| Formula | Space group | System | Functional | Remark | Result |
|---|---|---|---|---|---|
| Ca2HfZrO6 | No. 14 | antisite Zr on the Hf sublattice, at the allowed chemical potentials that minimize its formation energy | r2SCAN with HSE06 band edges | further charges may be stable | formation energy in the 0 charge state with the Fermi level at the valence band maximum 0.00 eV; formation energy in the -1 charge state with the Fermi level at the valence band maximum 6.04 eV |
| AuGaAl | P42/mmc | - | DFT (r2SCAN) | - | zz component of the Au electric-field-gradient tensor in its principal axis system -3.76 ×10²¹ V/m²; electric field gradient asymmetry η at the gold nucleus 0.77; modulus of the gold nuclear quadrupole coupling e²Qq/h 49.7 MHz; highest Au NQR frequency 27.2 MHz |
| MgAuZnGa | No. 160 | Mössbauer hyperfine parameters of 197Au | DFT (r2SCAN) | - | electric quadrupole splitting at the gold nucleus 2.13 mm/s; zz component of the Au electric-field-gradient tensor in its principal axis system 20.1 ×10²¹ V/m²; electric field gradient asymmetry η at the gold nucleus 0.00 |
| TbSF | No. 129 | S vacancy defect | DD-RSH-CAM | further charges may be stable; 4f levels left out | E(2+/+) - E_VBM 2.37 eV; E_CBM - E(2+/+) 0.27 eV |
| Al50N50 glass | - | Co substituting for Al, site average | hybrid DFT (HSE06) | this method failed its lab check in oxides; a learned potential made the glass; often metastable | E(-/2-) - E_VBM 3.59 eV; E_CBM - E(-/2-) -0.07 eV |
| Na2PtF6 | P321 | - | DFT (r2SCAN) | - | rms vibrational amplitude of sodium in the c direction at 298 K 0.139 Å; r.m.s. amplitude of thermal vibration of Na transverse to the c-axis at T = 298 K 0.134 Å; rms vibrational amplitude of platinum in the c direction at 298 K 0.127 Å; r.m.s. amplitude of thermal vibration of Pt transverse to the c-axis at T = 298 K 0.110 Å; rms vibrational amplitude of fluorine in the c direction at 298 K 0.168 Å; r.m.s. amplitude of thermal vibration of F transverse to the c-axis at T = 298 K 0.151 Å |
| HfGeTe | P4/nmm | holes | r2SCAN with spin–orbit coupling | The undoped crystal's own electrons and holes change the coefficient by 10 μV/K or more up to 10²¹ per cm³ at 300 K, up to 10²¹ at 600 K and up to 10²¹ at 900 K, and the second set's often at heavier doping and lower temperature too. Those values, of which some even have their sign reversed, hang on the overlap, and on giving electrons and holes the same relaxation time. r2SCAN can close a real gap. HSE06 gives these bands no gap | maximum PF/τ at 600 K 0.042 ×10¹⁰ W/(m K² s) |
| SrAl2GeO6 | No. 15 | antisite Al on the Ge sublattice, at the allowed chemical potentials that minimize its formation energy | r2SCAN with HSE06 band edges | further charges may be stable | formation energy with the Fermi level at midgap 0.79 eV |
| Ca3PbH2 | No. 63 | - | r2SCAN with spin–orbit coupling | The undoped crystal's own electrons and holes change the coefficient by 10 μV/K or more up to 10¹⁸ per cm³ at 300 K, up to 10¹⁹ at 600 K and up to 10¹⁹ at 900 K, and the second set's often at heavier doping and lower temperature too. Those values hang on the gap, and on giving electrons and holes the same relaxation time. r2SCAN usually makes a gap too narrow. HSE06 gives these bands a gap of 0.26 eV | σ_aa/τ at zero doping and T = 600 K 0.77 ×10¹⁸ per Ω m s |
| BaCu2GeSe4 | No. 152 | - | r2SCAN+rVV10 and r2SCAN | - | h⁺ polaron eff. mass 0.84 m0 |
| La2MnIr3 | No. 166 | - | DFT (r2SCAN) | - | zz component of the Ir electric-field-gradient tensor in its principal axis system -26.1 ×10²¹ V/m²; electric field gradient asymmetry η at the iridium nucleus 0.95; modulus of the iridium nuclear quadrupole coupling e²Qq/h 516 MHz; highest Ir NQR frequency 294 MHz |
| TiSnO4 | No. 109 | absolute temperature 300 K | DFT (r2SCAN) | - | a-axis lattice thermal conductivity of a single 100 nm grain 3.0 W/m·K; single-grain lattice thermal conductivity κ_l (b axis, 100 nm grain) 3.0 W/m·K; lattice thermal conductivity along the c axis within a single 100 nm grain 3.0 W/m·K |